DFT results

Compound, Space group, Case, experiment, Method, Remark, Result
sinoite (disilicon dinitride oxide), -, "biaxial ε∥ = +1.5%, (010) plane", -, HSE06 hybrid DFT, -, calculated band gap 6.17 eV
wurtzite SiGe, -, -, -, DFT-LDA, -, shear modulus (Hill average) 55.65 GPa; Young's modulus (Hill average) 136.0 GPa; energy relative to the R-3m structure 14.32 meV/atom
GeSi2N4, Pm, -1.5% uniaxial strain along [100], -, SevenNet-0+D3(BJ) (machine-learned potential), -, "energy relative to the unstrained cell 1.901 meV/atom; uniaxial stress, positive in tension -3.652 GPa"
MgZnSe2, R-3m, uniaxial [0001] strain of -1%, -, WC, doubtful: the gap is so narrow that the bands may be inverted, mean electron mass 0.21 electron masses
HfZr3Se8, P1, -, -, DFT (PBE), doubtful: it includes the strain energy of another functional's geometry, energy of formation -1.23 eV per atom
MnCoPd, P3m1, -, -, MACE-MPA-0 (machine-learned potential), -, volume 13.5 Å³ per atom
YLiOSe, P3m1, constrained to the YLiOTe lattice, -, DFT-LDA, -, calculated band gap 0.91 eV
TaNbO5, P1, "P1 ordered phase, 33% dissimilar pairs", -, MACE-MPA-0 (machine-learned potential), -, energy of formation -2.89 eV per atom
BAlN2, P3m1, -, -, RPBE, -, volume 8.5 Å³ per atom
NaCu2, Fd-3m, on the lattice of NaPt2, -, PET-OMat-S (machine-learned potential), -, bulk modulus 29 GPa
K2Ca2AsBi, P4mm, constrained to the K2Ca2AsSb lattice, -, DFT (PBE), -, elastic constant C33 34.43 GPa; elastic constant C44 6.43 GPa; Poisson's ratio (Hill average) 0.292; longitudinal speed of sound in a polycrystal 3.214 km/s; transverse speed of sound in a polycrystal 1.740 km/s; elastic Debye temperature 173.8 K
zinc-blende mercury selenide, F-43m, -, band gap = 0.0 eV (zero-gap material), PBE0, -, calculated band gap 0.53 eV
MoB, I41/amd, +2% uniaxial strain along [100], "unstrained MoB (tetragonal, I41/amd): a = 3.11, c = 16.95 Å; unstrained MoB (α, tetragonal, I41/amd): density = 8.77 g/cm³", DFT (PBEsol), -, lattice constant c 16.82 Å; density 8.630 g/cm³; mean distance to the nearest neighbour 2.094 Å; shortest distance from B to its first shell of neighbours 1.857 Å; longest distance from B to its first shell of neighbours 1.889 Å; mean transverse strain -0.518 %
V3Mn9O16, C2, -, -, r2SCAN meta-GGA, -, largest spin moment on one atom 4.430 μB
WMoS3Se, Cm, -, -, GW (G0W0@PBE), -, calculated smallest direct gap 2.135 eV
Pb3SnTi2O9, P4/mmm, -, -, DFT (PBEsol), doubtful, hole mass (harmonic mean over directions) 0.466 m_e